DFT results

Compound	Symmetry	Case	Theory	Remark	Result
MgZr3	I4/mmm	+1.5% biaxial strain in the (001) plane	LDA	doubtful: the average over energy may be far from the value at the Fermi level itself, and can even change the other way	density of states within about 0.2 eV of the Fermi level 0.872 states/eV per atom
Au3Zn2Al	Cmmm	at 2.5 GPa	LDA	-	density of states within about 0.2 eV of the Fermi level 0.222 states/eV per atom
Nb2ReZn	P4/mmm	-	r2SCAN+rVV10	-	density of states within about 0.2 eV of the Fermi level 0.628 states/eV per atom; mean Fermi velocity 3.948 10⁵ m/s
ordered TiZn0.75Hg0.25	I4/mmm	-	PBEsol	-	density of states within about 0.2 eV of the Fermi level 1.111 states/eV per atom; spin polarisation near the Fermi level -12.23 %; shear modulus (Hill average) 40.33 GPa; Young's modulus (Hill average) 108.8 GPa; elastic constant C11 128.9 GPa; elastic constant C12 114.4 GPa
MgSc3Mn2	P4/mmm	on the lattice of MgSc3Ru2	PBEsol+SOC	-	density of states within about 0.2 eV of the Fermi level 1.233 states/eV per atom; largest spin moment on one atom 1.906 μB; largest orbital moment on one atom, in size 0.017 μB
AgGeLaSr	F-43m	-	AM05	doubtful	density of states within about 0.2 eV of the Fermi level 0.422 states/eV per atom; mean Fermi velocity 3.348 10⁵ m/s
Co4FeMn	P6/mmm	-2.4% uniaxial strain along [0001]	OFR2	doubtful	density of states within about 0.2 eV of the Fermi level 0.947 states/eV per atom; spin polarisation near the Fermi level -37.82 %; largest spin moment on one atom 3.092 μB
NiAs-type AuSn	-	-1% uniaxial strain along [0001]	GAM	-	density of states within about 0.2 eV of the Fermi level 0.380 states/eV per atom; mean Fermi velocity 10.73 10⁵ m/s; energy relative to the unstrained cell 0.588 meV/atom; uniaxial stress, positive in tension -0.730 GPa